Computed values

- reactant complex of the gas-phase protolysis Ti(N(CH3)2)3Cp + HCOOH → Ti(N(CH3)2)3(HCOO) + CpH, singlet spin state: ωB97X-D3(BJ) Ti–C distance (bond broken in the reaction) 2.36 Å, titanium-carbon bond order from Mayer analysis for the bond that the reaction breaks 1.95, H–O distance (bond broken in the reaction) 1.06 Å, hydrogen-oxygen bond order from Mayer analysis for the bond that the reaction breaks 0.78, distance between the Ti and O atoms that become bonded in the reaction 3.75 Å, Mayer bond order of the Ti–O bond formed in the reaction 0.03
- reactant complex of the gas-phase ligand exchange Ti(N(CH3)2)3Cp + AlCl3 → Ti(N(CH3)2)3Cl + AlCpCl2, singlet spin state: ωB97X-D3(BJ) Ti–C distance (bond broken in the reaction) 2.34 Å, titanium-carbon bond order from Mayer analysis for the bond that the reaction breaks 2.10, Al–Cl distance (bond broken in the reaction) 2.13 Å, aluminum-chlorine bond order from Mayer analysis for the bond that the reaction breaks 1.04, distance between the Ti and Cl atoms that become bonded in the reaction 3.95 Å, Mayer bond order of the Ti–Cl bond formed in the reaction 0.06
- transition state of the gas-phase protolysis TiCpCl3 + HI → TiCl3I + CpH, S = 0 pathway: ωB97X-D3(BJ) length of the Ti-C bond being cleaved 2.39 Å, bond order (Mayer) of the Ti–C bond undergoing cleavage 1.64, length of the H-I bond being cleaved 2.04 Å, bond order (Mayer) of the H–I bond undergoing cleavage 0.36, d(Ti–I) of the forming bond 2.86 Å, BO_Mayer(Ti–I) of the forming bond 0.76
- pre-reaction complex of the gas-phase ligand exchange AlH(CH₃)₂ + TiCl₄ → AlH(CH₃)Cl + Ti(CH₃)Cl₃, singlet spin state: ωB97X-D3(BJ) distance between the Ti and C atoms that become bonded in the reaction 4.22 Å, Mayer bond order of the Ti–C bond formed in the reaction 0.00